Simulation summary

At the r2SCAN+D3(BJ) level, InGaBP3 in P3m1 (-2% uniaxial strain along [0001]) shows an E_strain of 5.033 meV atom⁻¹ and a stress along the uniaxial loading direction (positive for tension) of -4.179 GPa. At the HISS+SOC level, hafnium dioxide in Pmn21 (+2.25% shear strain between [100] and [010]) shows a calculated band-gap energy of 6.27 eV. Experiment gives unstrained HfO2 (monoclinic, P21/c) a band gap of 5.7 eV. At the DFT-HSE06 level, LiHF in C2/m shows a calculated band-gap energy of 9.33 eV. According to DFT-HSE06, W2VSi6 in Fmmm (remark: doubtful: it includes the strain energy of another functional's geometry) has a ΔHf of -0.40 eV/atom. According to DFT-PBEsol, CoRh in Amm2 (on the lattice of FeCo) has a frequency of the lowest Γ-point optical mode (negative values denote imaginary frequencies) of 213.9 cm^-1. According to DFT-r2SCAN, CsAcF4 in P4/mmm (+3% uniaxial strain along [001], other dimensions held) has a calculated direct band gap of 6.803 eV. According to WC, Ga5BP6 in Pmm2 (remark: doubtful: it includes the strain energy of another functional's geometry) has a ΔHf of -0.30 eV/atom. At the PET-OMat-S (machine-learned potential) level, MgHgSe2 in P-4m2 (+3.6% biaxial strain in the (001) plane, other dimensions held) shows an E_strain of 20.27 meV atom⁻¹ and an average of the two in-plane principal stresses (tension taken as positive) of 2.890 GPa. At the DFT-r2SCAN level, NbVMo2 in P4/mmm shows a density ρ of 8.980 g cm⁻³, an avg. NN distance rNN of 2.722 Å, a length of lattice vector a of 4.440 Å, a unit cell dimension c of 3.149 Å and an average of the 8 shortest interatomic distances from the V site of 2.722 Å. According to DFT-HSE06, AgInSTe in Cc has a length of lattice vector a of 8.792 Å, a b of 8.811 Å, a unit cell dimension c of 7.359 Å, a density ρ of 5.446 g cm⁻³, an avg. NN distance rNN of 2.588 Å and a lattice parameter β (conventional cell) of 125.1 degrees. According to rSCAN, B3AlNSb3 in R3m has a calculated band-gap energy of 0.00 eV. According to DFT-r2SCAN, TiRh2Ge2 in I4/mmm (+2% biaxial strain in the (001) plane) (remark: without LO-TO splitting) has a highest Γ-point phonon frequency of 337 cm^-1. According to rVV10, HfTiPtSe6 in P3m1 has a single-crystal elastic constant C33 of 41.53 GPa, a single-crystal elastic constant C44 of 14.03 GPa and a Poisson's ratio (Hill) of 0.253. According to HSE06+D3, Cu2GeCl6 in R-3 (on the lattice of Cu2SnCl6) has a calculated band-gap energy of 2.06 eV. According to DFT-r2SCAN, Ba2IrCu in R3m (-1.5% biaxial strain in the (0001) plane) has a calculated band-gap energy of 0.00 eV. At the HISS level, EuSn2 in P-3m1 (remark: doubtful: it relaxed to a cell whose proportions differ from the given one's by over 8%) shows a calculated band-gap energy of 0.00 eV.